DFT results

CH3/IrSi(011), Si-terminated (axes b < a < c), surface cell area 1.57 nm² | rev-vdW-DF2 | Φ at 10.2 adsorbates per nm²: 4.19 eV | Δq_Bader per adsorbate (mean, negative for electron gain) at 10.2 nm⁻²: -0.41 e
Cl-covered Pt(110) at a coverage of 1.1 Cl atoms/nm², starting from the clean surface, 0.87 nm² surface cell | rev-vdW-DF2//r2SCAN+rVV10 (remark: its electronic state is in doubt; r2SCAN+rVV10 missed its lab check on level shifts; r2SCAN+rVV10's magnetism here may be an artefact) | φ: 5.65 eV | work function change relative to the unmodified surface: 0.08 eV
bare W(110) surface, inhibitor layer of 1,3-dimethylimidazol-2-ylidene (bound by IMe → C5H7N2* + ½ H2), in-plane cell area 1.48 nm², areal density of 0.7 molecules/nm² | r2SCAN+rVV10 | E_vac − E_F: 4.01 eV
Cu grown pseudomorphically on Au(100), overlayer coverage Θ = 1 monolayer | r2SCAN+rVV10 | work function (WF): 4.29 eV | d_min between first-ML atoms and substrate Au: 2.59 Å | Bader atomic charge averaged over the first layer: 0.22 e | magnitude of the Hirshfeld spin population N↑ − N↓ per atom in the top layer: 0.00 μ_B | top-layer ε_d relative to E_F: -2.15 eV
ruthenium aluminide (Pm-3m, cubic), isolated 1.12 nm thick (111) slab, 13 atomic layers, Al-terminated on both sides, ordered H adlayer of 6.5 atoms/nm² on the top surface | PBEsol on rescaled r2SCAN geometries (remark: this method missed its lab check on elements' work functions) | average work function of the top and bottom surfaces: 4.57 eV
titanium disilicide (Fddd, orthorhombic), isolated 1.7 nm thick (001) slab, cell axes a, b, c in order of increasing length, number of atomic layers: 8 | RPBE on rescaled r2SCAN geometries (remark: this method missed its lab check on elements' work functions) | WF: 3.50 eV
an adlayer of atomic F on Al-terminated Al3Ta(110), 1.4 nm² cell | rev-vdW-DF2 (remark: the surface itself rearranges; at best metastable in rev-vdW-DF2; lies above a mixture of thinner and denser layers in rev-vdW-DF2; may be far too high, as forms that rebuild the surface were set aside) | Φ at 17.2 adsorbates per nm²: 4.81 eV | Δq_Bader per adsorbate (mean, negative for electron gain) at 17.2 nm⁻²: -0.92 e
an adlayer of atomic Al on Co(0001), 0.85 nm² cell | rev-vdW-DF2 | Φ at 1.2 adsorbates per nm²: 4.75 eV | Δq_Bader per adsorbate (mean, negative for electron gain) at 1.2 nm⁻²: 0.88 e | Φ at 9.4 adsorbates per nm²: 4.64 eV | Φ at 11.8 adsorbates per nm²: 4.56 eV | Φ at 14.1 adsorbates per nm²: 4.57 eV | Φ at 15.3 adsorbates per nm²: 4.43 eV
atomic bromine adsorbed as a layer on Mo(111), surface cell area 1.2 nm² | rev-vdW-DF2 | Φ at 0.8 adsorbates per nm²: 4.30 eV | Δq_Bader per adsorbate (mean, negative for electron gain) at 0.8 nm⁻²: -0.55 e | Φ at 5.0 adsorbates per nm²: 4.45 eV | Δq_Bader per adsorbate (mean, negative for electron gain) at 5.0 nm⁻²: -0.53 e | Φ at 5.8 adsorbates per nm²: 4.50 eV | Δq_Bader per adsorbate (mean, negative for electron gain) at 5.8 nm⁻²: -0.53 e
adlayer of CoCp on Si-terminated CoSi2(111), surface cell area 1.49 nm² | rev-vdW-DF2 | Φ at 0.7 adsorbates per nm²: 4.35 eV | Δq_Bader per adsorbate (mean, negative for electron gain) at 0.7 nm⁻²: 0.19 e | Φ at 1.3 adsorbates per nm²: 3.83 eV | Δq_Bader per adsorbate (mean, negative for electron gain) at 1.3 nm⁻²: 0.12 e | Φ at 2.0 adsorbates per nm²: 3.47 eV | Δq_Bader per adsorbate (mean, negative for electron gain) at 2.0 nm⁻²: 0.07 e
NiSi2 (Fm-3m), free-standing 0.62 nm thick (111) film, 6 atomic layers, both faces Si-terminated and cut 0.78 Å above the next Ni layer, with 8 H atoms/nm² adsorbed in an ordered layer on the top face | RPBE on rescaled r2SCAN geometries (remark: this method missed its lab check on elements' work functions) | average work function of the top and bottom surfaces: 4.87 eV
SiF-covered Si-terminated TaSi2(10-12), surface cell area 1.53 nm² | rev-vdW-DF2 (remark: the surface itself rearranges) | Φ at 11.8 adsorbates per nm²: 6.22 eV | Δq_Bader per adsorbate (mean, negative for electron gain) at 11.8 nm⁻²: -0.07 e | Φ at 13.1 adsorbates per nm²: 6.33 eV | Δq_Bader per adsorbate (mean, negative for electron gain) at 13.1 nm⁻²: -0.09 e
nickel monosilicide (Pnma, orthorhombic), free-standing [010] nanowire (d = 1.28 nm), Ni18Si18 per period, 36 atoms in total | DFT (r2SCAN) (remark: this method missed its lab check on elements' work functions) | WF: 4.61 eV
molybdenum phosphide (P-6m2, hexagonal), isolated 1.11 nm thick (0001) slab, 7 atomic layers, symmetric P termination | RPBE on rescaled r2SCAN geometries (remark: this method missed its lab check on elements' work functions) | WF: 5.37 eV
bare Ru(0001), full inhibitor layer of C6H6 (bound by C6H6 → C6H6*), 1.57 nm² cell, 2.5 molecules per nm² | r2SCAN+rVV10 | E_vac − E_F: 3.48 eV
bare Cu(111), inhibitor layer of 1,3-dimethylimidazol-2-ylidene (bound by IMe → C5H7N2* + ½ H2), 1.48 nm² cell, 0.7 molecules per nm² | r2SCAN+rVV10 | E_vac − E_F: 3.83 eV
V grown pseudomorphically on Os(0001), overlayer coverage Θ = 1 monolayer | r2SCAN+rVV10 | work function (WF): 4.54 eV | d_min between first-ML atoms and substrate Os: 2.60 Å | Bader atomic charge averaged over the first layer: 0.46 e | magnitude of the Hirshfeld spin population N↑ − N↓ per atom in the top layer: 1.87 μ_B | top-layer ε_d relative to E_F: 0.49 eV
(111) facet of Al3Sc, Al/Sc-terminated, with adsorbed Al atoms, surface cell area 1.16 nm² | rev-vdW-DF2 | Φ at 0.9 adsorbates per nm²: 4.37 eV | Δq_Bader per adsorbate (mean, negative for electron gain) at 0.9 nm⁻²: 0.05 e | Φ at 13.8 adsorbates per nm²: 4.29 eV | Δq_Bader per adsorbate (mean, negative for electron gain) at 13.8 nm⁻²: -0.06 e | Φ at 16.4 adsorbates per nm²: 4.20 eV
one Cd atom on free-standing graphene with a six-atom hole (one ring) whose 6 rim atoms each carry one H, where it lands, in a periodic sheet of 72 atoms | r2SCAN+rVV10 | electron work function at the surface on the atom's side: 4.22 eV
tungsten disilicide (I4/mmm, tetragonal), isolated 1.36 nm thick (110) slab, 6 monolayers | PBEsol on rescaled r2SCAN geometries (remark: this method missed its lab check on elements' work functions) | WF: 4.38 eV
niobium metal (Im-3m, cubic), isolated 1.15 nm thick (111) slab, 12 monolayers | RPBE on rescaled r2SCAN geometries (remark: this method missed its lab check on elements' work functions) | WF: 3.69 eV
bare Pd(110) surface, 0.86 nm² surface cell | RPBE//r2SCAN+rVV10 (remark: its electronic state is in doubt; r2SCAN+rVV10's magnetism here may be an artefact) | φ: 4.56 eV
initially bare Ir(111), after adsorbing 1.3 S per nm², 0.76 nm² cell | RPBE//r2SCAN+rVV10 (remark: r2SCAN+rVV10 missed its lab check on level shifts) | φ: 5.20 eV | work function change relative to the unmodified surface: -0.16 eV
an adlayer of tmeda on Ni(111), 0.85 nm² cell, tmeda: tetramethylethylenediamine | rev-vdW-DF2 | Φ at 1.2 adsorbates per nm²: 3.28 eV | Δq_Bader per adsorbate (mean, negative for electron gain) at 1.2 nm⁻²: 0.08 e | Φ at 2.4 adsorbates per nm²: 3.18 eV | Δq_Bader per adsorbate (mean, negative for electron gain) at 2.4 nm⁻²: 0.01 e
EtCp adlayer on Co/Si-terminated CoSi(100), surface cell area 1.17 nm² | rev-vdW-DF2 | Φ at 0.9 adsorbates per nm²: 4.31 eV | Δq_Bader per adsorbate (mean, negative for electron gain) at 0.9 nm⁻²: -0.61 e | Φ at 1.7 adsorbates per nm²: 4.09 eV | Δq_Bader per adsorbate (mean, negative for electron gain) at 1.7 nm⁻²: -0.65 e | Φ at 2.6 adsorbates per nm²: 4.07 eV | Δq_Bader per adsorbate (mean, negative for electron gain) at 2.6 nm⁻²: -0.64 e
vanadium disilicide (P6222, hexagonal), isolated 0.35 nm thick (10-10) slab, 5-layer slab, Si-terminated on both sides, outermost Si–Si interlayer spacing 0.64 Å before relaxation | PBEsol on rescaled r2SCAN geometries (remark: this method missed its lab check on elements' work functions) | WF: 4.52 eV
an adlayer of atomic Cl on Si-terminated Mo5Si3(110), 1.01 nm² cell | rev-vdW-DF2 | Φ at 9.0 adsorbates per nm²: 5.78 eV | Δq_Bader per adsorbate (mean, negative for electron gain) at 9.0 nm⁻²: -0.61 e | Φ at 9.9 adsorbates per nm²: 5.44 eV | Δq_Bader per adsorbate (mean, negative for electron gain) at 9.9 nm⁻²: -0.61 e
pseudomorphic Zn on clean TiN(100), overlayer coverage Θ = 1 monolayer | r2SCAN+rVV10 | work function (WF): 4.28 eV | d_min between first-ML atoms and substrate N: 2.19 Å | Bader atomic charge averaged over the first layer: 0.03 e | magnitude of the Hirshfeld spin population N↑ − N↓ per atom in the top layer: 0.00 μ_B
elemental silver (Fm-3m, cubic), isolated 0.24 nm thick (111) slab, 1 ML thick | DFT (r2SCAN) (remark: this method missed its lab check on elements' work functions) | WF: 4.63 eV
atomic fluorine adsorbed as a layer on Rh(211), surface cell area 1.07 nm² | rev-vdW-DF2 | Φ at 16.9 adsorbates per nm²: 7.54 eV | Δq_Bader per adsorbate (mean, negative for electron gain) at 16.9 nm⁻²: -0.52 e
isolated Sc atom on unsupported graphene with a 21.8° tilt GB made up of five- and seven-membered rings, adatom at its adsorption site, supercell with 96 sheet atoms | r2SCAN+rVV10 | electron work function at the surface on the atom's side: 3.83 eV
adlayer of atomic N on Mo/N-terminated β-Mo2N(001), surface cell area 1.08 nm² | rev-vdW-DF2 | Φ at 0.9 adsorbates per nm²: 4.22 eV | Δq_Bader per adsorbate (mean, negative for electron gain) at 0.9 nm⁻²: -1.25 e | Φ at 5.6 adsorbates per nm²: 4.07 eV | Δq_Bader per adsorbate (mean, negative for electron gain) at 5.6 nm⁻²: -1.42 e | Φ at 11.1 adsorbates per nm²: 6.86 eV | Δq_Bader per adsorbate (mean, negative for electron gain) at 11.1 nm⁻²: -1.06 e